Relaxed structures from a DFT study of these cases:
- the reaction AlCl3(py)* + pyridine(g) → AlCl3(py)2* (py = pyridine) at a top Al atom (originally bonded to 3 O) on bare amorphous Al2O3
- the reaction AlCl3(py)2* + 3 H* (on O) → Al vacancy holding 3 H + AlCl3(py)2(g) (py = pyridine) at a top Al atom (originally bonded to 3 O) on bare amorphous Al2O3
- the reaction Al* + 3 HCl(g) + 2 pyridine(g) → Al vacancy holding 3 H + AlCl3(py)2(g) (py = pyridine) at a top Al atom (originally bonded to 3 O) on bare amorphous Al2O3
- a top Al atom (originally bonded to 3 O) carrying 3 Cl and 1 py (the surface has 3 H on its O atoms; py = pyridine) on bare amorphous Al2O3
- a top Al atom (originally bonded to 3 O) carrying 3 Cl and 2 py (the surface has 3 H on its O atoms; py = pyridine) on bare amorphous Al2O3

They can include metastable forms and reference structures, such as a clean host or a free molecule. Learned potentials proposed many of the starting structures, and made any amorphous part.

A slab (Al36C10Cl3H19N2O57), relaxed in r2SCAN+rVV10 with the first 52 atoms held:
127
Lattice="10.3634 0 0 -0.0736 10.699 0 0 0 30" pbc="T T F"
H 0.559 4.656 6
H 9.607 0.713 6.199
H 5.632 10.403 6.731
O 0.467 5.129 6.829
O 9.748 10.666 6.761
H 9.216 6.821 7.071
O 5.081 10.394 7.52
H 5.85 3.325 7.611
H 1.074 0.032 7.696
O 8.667 6.339 7.703
O 9.895 2.857 7.856
O 7.309 9.059 7.923
O 7.394 1.112 8.008
O 5.21 2.731 8.013
O 2.407 3.369 8.13
Al 9.449 4.684 8.081
Al 1.776 5.05 8.104
O 2.843 6.349 8.106
Al 8.641 10.293 8.097
O 1.708 0.529 8.281
Al 1.059 2.227 8.485
Al 5.694 1.061 8.626
O 7.882 4.029 8.639
O 9.609 8.793 8.656
Al 8.473 2.212 8.85
Al 5.698 9.097 8.78
Al 8.071 7.672 8.858
O 3.776 9.044 9.201
Al 3.864 3.176 9.336
O 0.419 4.942 9.326
O 9.387 0.712 9.424
Al 3.141 7.388 9.432
O 4.031 1.361 9.509
O 6.329 7.542 9.528
Al 2.936 10.63 9.5
O 5.972 10.427 9.972
Al 6.879 4.149 10.114
O 0.801 2.328 10.245
O 5.134 4.168 10.174
Al 10.305 8.272 10.16
O 1.593 7.613 10.329
O 9.011 7.104 10.36
O 7.605 2.534 10.503
O 2.728 4.054 10.619
Al 0.226 0.58 10.739
O 4.096 6.629 10.674
Al 0.954 4.024 10.781
O 1.936 10.629 10.955
O 7.274 5.504 11.122
Al 5.875 6.843 11.183
O 9.971 9.604 11.252
Al 4.009 4.947 11.604
Al 5.948 10.153 11.72
Al 8.94 6.032 11.814
H 4.675 2.67 11.875
O 10.136 4.604 11.969
Al 1.828 7.172 12.048
Al 8.141 1.905 12.057
O 9.833 1.371 12.193
O 6.294 8.395 12.176
O 4.361 3.298 12.536
O 0.081 7.316 12.5
O 7.25 0.444 12.603
O 2.457 5.61 12.607
O 5.212 5.831 12.619
O 4.41 10.528 12.597
Al 2.508 10.323 12.668
O 2.689 8.445 12.898
Al 10.019 9.004 12.912
O 7.67 3.045 13.27
O 2.278 1.389 13.402
O 0.87 10.117 13.494
Al 0.457 1.189 13.709
O 8.602 5.684 13.666
Al 9.919 4.478 13.775
Al 3.486 2.532 13.895
Al 6.928 8.382 13.861
O 8.541 9.076 13.858
Al 5.173 5.91 14.324
Al 7.912 0.109 14.392
O 0.042 2.904 14.351
Al 2.432 5.348 14.36
Al 4.796 10.652 14.391
O 4.929 1.723 14.549
Al 6.412 2.778 14.474
O 0.719 5.507 14.73
O 6.546 6.945 14.741
Al 2.837 8.272 14.687
O 6.323 9.836 14.699
O 9.533 0.681 14.876
O 3.097 3.882 14.852
O 3.611 6.619 14.879
O 6.062 4.481 14.953
H 0.548 6.46 14.958
Al 7.605 5.447 15.138
O 3.531 9.771 15.113
O 7.396 1.634 15.408
O 1.277 7.918 15.424
Al 9.074 2.337 15.489
H 0.743 8.704 15.578
O 8.619 4.11 15.918
H 1.313 3.975 16.876
H 5.679 4.391 17.225
H 3.729 2.885 17.292
H 3.437 5.137 17.304
C 1.325 4.898 17.438
Cl 7.539 6.245 17.361
Cl 9.984 2.201 17.571
C 4.67 2.562 17.716
C 5.765 3.407 17.657
C 2.517 5.558 17.682
Al 8.729 4.256 17.806
N 0.142 5.357 17.87
N 6.985 3.061 18.091
H 3.993 0.609 18.306
C 4.822 1.305 18.277
C 2.501 6.753 18.382
C 0.135 6.516 18.554
H 3.421 7.29 18.579
C 7.104 1.868 18.701
C 6.059 0.97 18.807
C 1.28 7.241 18.819
H 9.537 6.849 18.915
H 8.075 1.637 19.109
H 6.229 0.018 19.29
H 1.203 8.169 19.37
Cl 8.772 4.352 20.021
